DFT results

Q: What does DD-r2SCAN give for the yttrium–hydrogen complex (Y(Hf)–H(i)) in monoclinic hafnia (space group P21/c) (minimum-energy configuration at every charge state) (remark: the pair may not be bound; not checked against measurements)?
A: The (0/2-) level relative to the valence band maximum is 4.76 eV, the pressure coefficient of ε(0/-2) − E_V is 16 meV/GPa and the linear pressure coefficient of E_CBM − ε(0/-2) is -8 meV/GPa.

Q: What does PBEsol on r2SCAN geometries give for chromium diffusing by the vacancy mechanism in trigonal Ni2Al3 (space group P-3m1) (substitutional on the Ni site, paired with V_Ni) (remark: not checked against measurements)?
A: The solute–vacancy binding enthalpy at 0 K (positive when the pair is bound) is 0.49 eV.

Task: estimate the PW6B95-D3(BJ)//ωB97X-D3(BJ) result for the gas-phase protolysis SiH(N(CH3)2)3 + CH3SH → SiH(N(CH3)2)2(SCH3) + HN(CH3)2.
Answer: enthalpy change of the reaction at 298 K 1.1 kJ mol⁻¹

Q: What does PBEsol ΔSCF on HSE06 geometries give for an O atom (bonded to 3 Al at 1.82 to 1.97 Å; 3.2 Å from the defect's centre; 2.3 Å into the amorphous Al2O3 from the interface) at an O vacancy with added Cl (charge +1; 2.1 Å into the amorphous Al2O3 from the interface) in a stack of amorphous Al2O3 film on bixbyite-phase In2O3(001) (remark: atoms' shifts narrowly missed their lab check; one small model of the interface; includes a wider rearrangement of the stack; includes this model's interface dipole)?
A: The core-level O 1s binding-energy shift (relative to the mean line inside the bixbyite In2O3 without the defect) is 1.01 eV, the initial-state part of the O 1s shift (relative to the mean line inside the bixbyite In2O3 without the defect) is -0.12 eV and the final-state (screening) part of the O 1s shift (relative to the mean line inside the bixbyite In2O3 without the defect) is 1.13 eV.

Q: What does HSE06 give for a gallium-on-silicon substitution (Ga(Si)) in 3C-silicon carbide (3C polytype, charge 0, spin 1/2, about C3v symmetry, nucleus: C with 4 Si at 1.89 to 1.90 Å, 2.97 Å from the atom with the most spin, mean of 3 alike)?
A: The ¹³C hyperfine tensor eigenvalue with the smallest absolute value is 1.32 MHz, the ¹³C hyperfine principal value A_2 (intermediate in magnitude) is 1.50 MHz, the A(¹³C) principal value (largest in magnitude) is 19.7 MHz and the core polarisation term of the ¹³C isotropic HFCC is -6.87 MHz.

Task: estimate the optB86b-vdW result for PtSSe on ZrS2 with the S plane at the interface (S-Pt-Se upward), AbC CbA stacking (stacking order: bottom → top, anions: uppercase, in-plane lattices: strained to match) (remark: not checked against measurements).
Answer: electrostatic potential jump from the vacuum below to the vacuum above 884.0 mV

Q: What does LAK on r2SCAN geometries give for an In atom (bonded to 4 O; to 5 O without the defect; 3.53 Å from the defect) at interstitial H (charge +1; as a hydroxyl; nearest metals Zn at 2.3 Å, In at 2.5 Å, In at 2.6 Å, In at 2.8 Å and In at 2.9 Å) in amorphous In-Zn-O with In:Zn = 1:2 (remark: such values missed their lab check, which had only other elements; a learned potential made the glass)?
A: The ¹¹⁵In quadrupolar coupling constant C_Q is -153 MHz.

Q: What does HSE06 give for Cr on Mg's site in MgO (space group Fm-3m) (charge +2, spin 1, about C2h symmetry, nucleus: O with 1 Cr at 1.92 Å and 5 Mg at 2.14 to 2.35 Å, 1.92 Å from the atom with the most spin, mean of 4 alike)?
A: The ¹⁷O A-tensor eigenvalue of smallest magnitude is 4.60 MHz, the ¹⁷O HFC principal value A_ii (second largest in magnitude) is 4.81 MHz, the ¹⁷O principal hyperfine coupling constant (largest in magnitude) is -6.90 MHz and the core-polarization contribution to the ¹⁷O isotropic hyperfine coupling constant is -1.16 MHz.